DFT results

Q: What does PBEsol (partly with r²SCAN force constants) + T-matrix and Boltzmann transport give for the Sn(C) defect in diamond (carbon) (electrically neutral, 1x10^20 defects/cc) (remark: the same calculation in r2SCAN missed its lab check; from a small supercell, whose images affect the defect strongly)?
A: The average phonon-defect scattering rate at 4 THz is 10 ns⁻¹, the average phonon-defect scattering rate at 6 THz is 860 ns⁻¹, the average phonon-defect scattering rate at 8 THz is 170 ns⁻¹, the average phonon-defect scattering rate at 12 THz is 68 ns⁻¹, the average phonon-defect scattering rate at 16 THz is 120 ns⁻¹ and the average phonon-defect scattering rate at 24 THz is 110 ns⁻¹.